DFT-r2SCAN run on CaNiGe2 (space group Cmcm), neutral Ge vacancy, site 4c at 0 0.75 0.25, Ge-rich finished: E_f = 1.55 eV
DFT-r2SCAN run on La₂PdInO₆ (space group P2₁/c, No. 14), neutral O vacancy, 4e (0.25, 0.69, 0.45), O-rich environment finished: E_f = 2.77 eV
DFT-r2SCAN run on Mg6GaO8 (space group Fm-3m), neutral Ga vacancy, Ga-rich finished: E_f = 7.93 eV
DFT-r2SCAN run on CuPt-ordered GaAlAs2 (space group R3m), neutral Ga vacancy, Ga-rich finished: E_f = 4.09 eV
DFT-r2SCAN run on Ba₇SrTi₈O₂₄ (space group I4mm, No. 107), neutral O vacancy, 8d (0.25, 0, 0.87), O-rich chemical potentials finished: E_f = 5.18 eV
DFT-r2SCAN run on Ca₂AuN (space group Cmcm, No. 63), neutral N vacancy, N-rich conditions finished: E_f = 1.31 eV
DFT-r2SCAN run on Sr2Bi2Ti2OF2 (space group I4/mmm), neutral Ti vacancy, Ti-rich finished: E_f = 2.04 eV
DFT-r2SCAN run on GdY₇O₁₂ (space group I2₁2₁2₁, No. 24), neutral O vacancy, 8d (0.13, 0.1, 0.14), O-rich chemical potentials finished: E_f = 6.97 eV
r2SCAN+U run on BaV₄O₉ (space group P2/c, No. 13), neutral O vacancy, 4g position, fractional coordinates 0.11, 0.36, 0.65, O-rich chemical potential finished: E_f = 3.76 eV
DFT-r2SCAN run on anti-rutile dititanium nitride, neutral N vacancy, N-rich conditions finished: E_f = 4.60 eV
DFT-r2SCAN run on Pd5InSe (space group P4/mmm), neutral Se vacancy, Se-rich finished: E_f = 1.55 eV
DFT-r2SCAN run on RhSn₂ (space group Cmce, No. 64), neutral Rh vacancy, Rh-rich conditions finished: E_f = 1.70 eV
DFT-r2SCAN run on YAl₇N₈ (space group Cm, No. 8), neutral N vacancy, N-rich growth, Wyckoff site 4b at x = 0.03, y = 0.27, z = 0.2 finished: E_f = 4.50 eV
r2SCAN+rVV10 run on MnPS3 (space group C2/m), neutral S vacancy, site 8j at 0.24 0.34 0.25, S-rich finished: E_f = 1.46 eV
DFT-r2SCAN run on Pt₂Ge₃ (space group Pnma, No. 62), neutral Pt vacancy, Pt-rich growth conditions, 4c site at fractional coordinates (0.01, 0.25, 0.2) finished: E_f = 2.35 eV
DFT-r2SCAN run on CaZrO₃ (calcium zirconium trioxide) (space group R3c, No. 161), neutral Zr vacancy, Zr-rich conditions finished: E_f = 15.67 eV
DFT-r2SCAN run on NiAs-type CuSn (space group P63/mmc), neutral Sn vacancy, Sn-rich finished: E_f = 1.55 eV
DFT-r2SCAN run on Cr₂₃C₆ (space group Fm3̄m, No. 225), neutral Cr vacancy, Wyckoff 4a, (x, y, z) = (0, 0, 0), Cr-rich chemical potentials finished: E_f = 0.12 eV
DFT-r2SCAN run on YNiGa₄ (space group Cmcm, No. 63), neutral Y vacancy, Y-rich conditions finished: E_f = 3.05 eV
DFT-r2SCAN run on B19 VPt, neutral vanadium vacancy, V-rich conditions finished: E_f = 2.67 eV
DFT-r2SCAN run on Pd₂ZrGa (space group Fm3̄m, No. 225), neutral Pd vacancy, Pd-rich conditions (remark: Another defect let the crystal relax to a form that is 8 meV per atom lower, so the crystal may be unstable, though in a metal so small a gain may come from the sampling of k-points) finished: E_f = 0.97 eV
DFT-r2SCAN run on PdAu₂F₈ (space group P2₁/c, No. 14), neutral F vacancy, 4e (0.46, 0.73, 0.18), F-rich environment finished: E_f = 2.64 eV
r2SCAN+rVV10 run on WSeS (tungsten sulfide selenide) (space group P3̄m1, No. 164), neutral Se vacancy, 2d (1/3, 2/3, z) with z = 0.44, Se-rich chemical potentials finished: E_f = 2.71 eV
DFT-r2SCAN run on γ-brass Rh₂Zn₁₁, neutral Zn vacancy, Zn-rich growth conditions, 8c site at fractional coordinates (0.39, 0.39, 0.39) finished: E_f = 1.06 eV
r2SCAN+U run on Ba₃NiRu₂O₉ (space group P6₃/mmc, No. 194), neutral O vacancy, 6h site at (0.52, 0.03, 0.25), O-rich conditions finished: E_f = 3.57 eV
DFT-r2SCAN run on zinc monosulfide polytype 54R, neutral Zn vacancy, Wyckoff 3a, (x, y, z) = (0, 0, 0.81), Zn-rich chemical potentials finished: E_f = 4.66 eV
DFT-r2SCAN run on Y₃RuSi₃ (space group C2/m, No. 12), neutral Si vacancy, Wyckoff 4i, x = 0.39, y = 0, z = 0.93, silicon-rich growth finished: E_f = 2.61 eV
DFT-r2SCAN run on K₂Ru(SO₄)₂·6H₂O (space group P2₁/c, No. 14), neutral H vacancy, 4e (0.35, 0.56, 0.41), H-rich environment finished: E_f = 0.54 eV
r2SCAN+U run on orthorhombic yttrium nickelate, neutral O vacancy, 8d (0.2, 0.55, 0.7), O-rich chemical potentials finished: E_f = 2.21 eV
DFT-r2SCAN run on SrRuO₄ (space group I4₁/a, No. 88), neutral Sr vacancy, Sr-rich conditions finished: E_f = 7.95 eV
DFT-r2SCAN run on chalcopyrite BeGeP₂, neutral Ge vacancy, Ge-rich conditions (remark: ends as P on Ge's site beside a vacancy of P) finished: E_f = 2.50 eV
DFT-r2SCAN run on ScInO₃ (space group R3̄, No. 148), neutral In vacancy, In-rich conditions finished: E_f = 8.87 eV